First-principles data

Task: estimate the PBEsol on r2SCAN+rVV10 geometries result for a shorted capacitor of polar (Pca21) Hf0.5Zr0.5O2 (111) between Ru(0001) electrodes (6 cation planes thick, ordered alloy, hcp Ru strained to fit the film, abrupt single-domain model, polarization counted from cubic fluorite, polarized from bottom to top, with one added H atom just above cation plane 5 from the bottom (by its place in the cubic fluorite), one per 45 Å², neutral cell) (remark: not checked against measurements).
Answer: formation energy of the added H (relative to H2 at 0 K, uncorrected) 0.36 eV